compound, space group, system, theory, remark, result
4H-silicon carbide, -, "Mg_Si-S_C associate, 4H polytype, charge +1, spin 1/2, on the quasi-cubic site of C and the quasi-cubic site of Si, about C1 symmetry, nucleus: C with 3 Si at 1.81 to 1.84 Å and 1 Mg at 2.03 Å, 3.54 Å from the atom with the most spin", r²SCAN on HSE06 geometries, in a test radical the isotropic part was over 25% off the all-electron value, isotropic ¹³C hyperfine coupling constant 19.1 MHz; ¹³C anisotropic hyperfine parameter b (A∥ = a + 2b) 14.8 MHz
diamond (carbon), -, "Ni_C center, charge 0, spin 1, about C3v symmetry, nucleus: C with 4 C at 1.53 to 1.55 Å, 3.85 Å from the atom with the most spin, mean of 3 alike", HSE06, -, isotropic ¹³C hyperfine coupling constant 7.75 MHz; ¹³C anisotropic hyperfine parameter b (A∥ = a + 2b) 1.20 MHz; Voronoi atomic spin population ρ 0.016 electrons; PAW-sphere s spin population of the atom 0.002 electrons; p contribution to the site's PAW-sphere spin magnetisation 0.010 electrons
germanium, -, "C_Ge-N_Ge associate, at the measured lattice, charge -2, spin 1/2, about C1 symmetry, nucleus: C with 1 N at 1.24 Å and 2 Ge at 2.05 to 2.10 Å, part of the defect, 4.3 Å from the atom with the most spin", PBEsol on HSE06 geometries, probably depends on the cell's size, isotropic ¹³C hyperfine coupling constant 2.87 MHz; ¹³C anisotropic hyperfine parameter b (A∥ = a + 2b) -0.14 MHz; Voronoi atomic spin population ρ 0.003 electrons
cubic boron nitride, -, "C_B-C_B associate, charge +1, spin 1/2, about Cs symmetry, nucleus: C with 3 N at 1.45 Å, part of the defect and with the most spin", PBEsol on HSE06 geometries, -, isotropic ¹³C hyperfine coupling constant 147 MHz; ¹³C anisotropic hyperfine parameter b (A∥ = a + 2b) 66.9 MHz; Voronoi atomic spin population ρ 0.518 electrons
HfO2, Pca21, "C on O's site next to C on O's site, charge -1, spin 1/2, on the O site with 4 Hf at a mean 2.18 Å and the O site with 4 Hf at a mean 2.18 Å, about C1 symmetry, nucleus: C with 1 C at 1.48 Å and 4 Hf at 2.18 to 2.52 Å, part of the defect and with the most spin", DD-PBE0 on HSE06 geometries, the electron may be partly the host's own, isotropic ¹³C hyperfine coupling constant 25.1 MHz; ¹³C anisotropic hyperfine parameter b (A∥ = a + 2b) 36.8 MHz; Voronoi atomic spin population ρ 0.402 electrons
α-alumina, -, "C_Al-Ga_Al associate, charge +3, spin 1, about C1 symmetry, nucleus: C with 3 O at 1.29 to 1.30 Å, part of the defect, 2.85 Å from the atom with the most spin", DD-PBE0 on HSE06 geometries, -, isotropic ¹³C hyperfine coupling constant -0.07 MHz; ¹³C anisotropic hyperfine parameter b (A∥ = a + 2b) 0.56 MHz; Voronoi atomic spin population ρ 0.001 electrons